SOGGA11-X predicts that Hg₃S₂Se (space group #160) has a V/N of 27.8 Å³/atom.

DFT-LDA gives HgSnSe (space group #156) a wavenumber of the lowest-lying optical phonon at the Brillouin zone centre (negative if imaginary) of 78.70 cm^-1.

r²SCAN+rVV10 gives Ti₃ReNi₂ (space group #123) an E_f of -0.41 eV/atom.

HSEsol predicts that RuCoPbO6 (space group P312) (remark: doubtful) has a wavenumber of the lowest-lying optical phonon at the Brillouin zone centre (negative if imaginary) of 116.7 cm^-1.

DFT (PBEsol) predicts that Na₂BiInSe₄ (space group #10) (remark: doubtful) has a direction-averaged optical dielectric constant of 9.267 and a n_avg (long-wavelength limit, mean over directions) of 3.044.

PET-OMat-S (machine-learned potential) predicts that Co₇Cu (space group #225) has a wavenumber of the lowest-lying optical phonon at the Brillouin zone centre (negative if imaginary) of 99.10 cm^-1.

r²SCAN+D3(BJ)-ATM gives MgCd3S2Se2 (space group R3m) an electron effective mass of 0.15 m₀.

r²SCAN-L gives PbSn₂ZnS₄ (space group #8) (+3% biaxial strain in the (100) plane) a total energy per atom referenced to zero strain of 5.951 meV per atom and an average in-plane normal stress (+ tensile, − compressive) of 1.340 GPa.